Simulation summary

At the HSE06 level, the (10-10) surface of Y3IrNi2Al3 (space group P-62m) (12.1 Å film) shows a work function of 3.10 eV.
At the r²SCAN level, the Ti2TaW2Mo4 (001) surface (space group C2/m, No. 12) (film thickness 13.4 Å) shows a work function of 4.58 eV.
According to HISS, the Ca3ZnAl3Ge2 (10-10) surface (space group P-62m, No. 189) (film thickness 6.0 Å) has a work function of 3.43 eV.
At the HSE06 level, the Mn2Fe3Co2 (110) surface (space group C2/m, No. 12) (film thickness 11.4 Å) shows a work function of 3.81 eV.
At the PBEsol level, the NbCoGe (001) surface (space group Pnma, No. 62) (film thickness 7.1 Å) shows a work function of 4.23 eV.
At the r²SCAN level, the TiVW (100) surface (space group P4/nmm, No. 129) (film thickness 7.7 Å) shows a work function of 3.66 eV.
At the HSE06 level, the Hf5C4N (100) surface (space group C2/m, No. 12) (film thickness 14.1 Å) shows a work function of 4.10 eV.
At the r²SCAN level, the MgY3Ir3Zn2 (010) surface (space group Amm2, No. 38) (film thickness 18.3 Å) shows a work function of 2.89 eV.
According to LDA, a slab model of the (100) surface of Pt4Ni4Ga (slab thickness of about 8 Å, indexed in the ordered cell, Ni atoms nearest the surface replaced with Au) has a work function of 5.34 eV.
At the HSE06 level, the Ba2MgAu (110) surface (space group P4/mmm, No. 123) (film thickness 11.4 Å) shows a work function of 2.38 eV.
According to optB88-vdW, the TaRh3 (0001) surface (space group P6_3/mmc, No. 194) (film thickness 8.8 Å) has a work function of 5.14 eV.
According to GAM, the Zr2TiSi2 (100) surface (space group P4/mbm, No. 127) (film thickness 13.6 Å) has a work function of 3.39 eV.
According to LDA, the TiMo3 (110) surface (space group Fm-3m, No. 225) (film thickness 4.4 Å) has a work function of 4.93 eV.
At the HSE06 level, the HfTa4Si3 (101) surface (space group I4/mcm, No. 140) (film thickness 4.5 Å) shows a work function of 4.09 eV.
At the optB88-vdW level, a sheet of Nb2Se3 (remark: doubtful) shows a work function of 5.34 eV.
According to MGGAC, the SrMgTiPt2 (100) surface (space group I-4m2, No. 119) (film thickness 8.5 Å) has a work function of 3.36 eV.
According to PBEsol, a slab model of the (100) surface of Y4ScSb5 (~14 Å slab cut parallel to the {310} planes of the cubic parent structure) has a work function of 4.19 eV.
According to rVV10, an atomically thin sheet of CoSe (cobalt(II) selenide) (space group R-3m, No. 166) (1 monolayer) has a work function of 4.54 eV.
At the PBEsol level, the Zr4PtGa (100) surface (space group I422, No. 97) (film thickness 10.0 Å) shows a work function of 3.37 eV.
At the r2SCAN+SOC level, the (010) surface of HfMoN2 (space group Pnma) (6.0 Å film) shows a work function of 3.89 eV.
At the PBEsol level, the Pd5Au4Ag2 (100) surface (space group P-1, No. 2) (film thickness 9.5 Å) shows a work function of 5.14 eV.
According to PBEsol, the ZrCuSi (001) surface (space group Pnma, No. 62) (film thickness 7.2 Å) has a work function of 3.49 eV.
According to r²SCAN, the MoIr2Co (100) surface (space group I4/mmm, No. 139) (film thickness 7.6 Å) has a work function of 4.99 eV.
At the HSEsol level, the (11-20) surface of Sc2C (space group P-3m1) (6.6 Å film) shows a work function of 2.99 eV.
At the PBEsol level, the CaYO4 (010) surface (space group Cm, No. 8) (film thickness 3.7 Å) shows a work function of 4.84 eV.
At the HSE06 level, the Pt2Cu (010) surface (space group Cmcm, No. 63) (film thickness 11.5 Å) shows a work function of 5.33 eV.
According to r²SCAN, the (100) surface of Ag8Sb (space group I4/mmm) (8.7 Å film) (remark: doubtful) has a work function of 4.25 eV.
At the r²SCAN level, a slab model of the (10-10) surface of Fe3Ga (ca. 13 Å thick) shows a work function of 4.50 eV.
According to PBEsol, a slab model of the (11-20) surface of ordered Ba0.5Sr0.5F (slab thickness of about 9 Å, indexed in the ordered cell, Ba atoms nearest the surface replaced with Ca) has a work function of 2.40 eV.
At the SCAN+rVV10 level, an atomically thin sheet of V3CrSe8 (space group R-3m, No. 166) (1 monolayer) shows a work function of 5.56 eV.
According to r²SCAN, the PdGeBi (100) surface (space group C2/m, No. 12) (film thickness 13.1 Å) has a work function of 4.22 eV.
According to PBEsol, the (11-20) surface of ScMoO2 (space group R-3m) (9.1 Å film) (remark: doubtful: the cell isn't fully relaxed) has a work function of 2.62 eV.